HSE06 gives the Ti-Ni-Zn compound TiNi2Zn3 in P4/mmm a calculated band gap of 0.0 eV. HSE06 gives NbV2S5Se in P3m1 a calculated band gap of 0.0 eV. r2SCAN+rVV10 predicts that InSnO3 in P-31m (-1.6% biaxial strain in the (0001) plane) has a calculated band gap of 1.6 eV. WC gives YCo in Cmcm (-3% uniaxial strain along [100], other dimensions held) a calculated band gap of 0.0 eV. HSE06 gives the Hf-Ag compound Hf2Ag in Cmmm a calculated band gap of 0.0 eV. HSE06 predicts that WMo5N3 in P3m1 (+2% biaxial strain in the (0001) plane) has a calculated band gap of 0.0 eV. HSEsol predicts that the Ir-Ni compound IrNi5 in P-62m (8 GPa) has a calculated band gap of 0.0 eV. HSE06+D3(BJ) predicts that C4H4N6S2 in C2/c (2 GPa) has a calculated band gap of 4.8 eV. HSE06 gives RePt2SSe5 in P3m1 a calculated band gap of 0.0 eV. LDA gives the hafnium tantalum tin telluride HfTaSnTe6 in P3m1 (uniaxially strained by +3% along [11-20], zero transverse strain) a calculated band gap of 0.0 eV. HSE06 gives Na2SrMnP2O8 in P-3m1 (on the lattice of Na2BaMnP2O8) a calculated band gap of 5.3 eV. HSE06 gives MnAs2Se2 in P-3m1 a calculated band gap of 0.0 eV. MGGAC gives the scandium sulfide Sc3S2 in R-3m (ε_biax = -1.5% in the (10-10) plane) a calculated band gap of 0.0 eV. HSE06+D3(BJ) gives C2H6Cd in P21/c a calculated band gap of 4.9 eV. HSE06 gives the vanadium iron aluminum oxide V4FeAl2O in P-3m1 a calculated band gap of 0.0 eV. QSGW gives 2H delafossite copper aluminum oxide (under uniaxial strain of +0.8% in the [11-20] direction) a calculated band gap of 4.4 eV. PBEsol+DMFT gives the Mn-Pd compound MnPd4 in P-1 (under uniaxial strain of +0.5% in the [010] direction) a calculated band gap of 0.0 eV. GLLB-SC predicts that Ge3AsO4F3 in R3 (at 8 GPa) has a calculated band gap of 5.0 eV. HSE06 gives Fe5Ni4Si3 in Imm2 (Imm2 order with 67% unlike pairs) a calculated band gap of 0.0 eV. HSE06 gives wurtzite zinc selenide (under uniaxial strain of +3% in the [11-20] direction) a calculated band gap of 2.3 eV. Measurements on unstrained ZnSe (wurtzite, P63mc) find a band gap of 2.8 eV (300 K, direct). r2SCANh gives the potassium palladium cadmium chloride K2PdCd2Cl8 in C2/m a calculated band gap of 3.0 eV. HSE06 predicts that the nickel magnesium silicide Ni12MgSi3 in P4/mmm has a calculated band gap of 0.0 eV. PBEsol gives the cobalt germanide Co3Ge in P63/mmc a calculated band gap of 0.0 eV. HISS gives ReMoPBi3 in Cm a calculated band gap of 0.0 eV. HISS predicts that o-MAX TiMo2AlC2 has a calculated band gap of 0.0 eV. OFR2 gives theta-Al2Cu in I4/mcm (-1.5% uniaxial strain along [100]) a calculated band gap of 0.0 eV. Experiment gives unstrained Al2Cu (Al2Cu type, I4/mcm) a band gap of 0 eV (a metal, no gap). r2SCAN-L predicts that the Ti-Al-V-Pd compound TiAlV2Pd12 in I4/mmm has a calculated band gap of 0.0 eV. HSE06 predicts that WCr4Al in F-43m has a calculated band gap of 0.0 eV. r2SCAN predicts that MgMnTeO6 in P312 (4 GPa) (remark: not the ground state) has a calculated band gap of 2.2 eV. DD-RSH-CAM predicts that LiSb3O4Br2 in Amm2 has a calculated band gap of 3.0 eV. LDA predicts that the tantalum niobium sulfide Ta2NbS6 in P-31m has a calculated band gap of 0.0 eV. r2SCAN+rVV10 gives R-phase bismuth ferrite (under +1.8% shear between [0001] and [11-20]) a calculated band gap of 1.9 eV.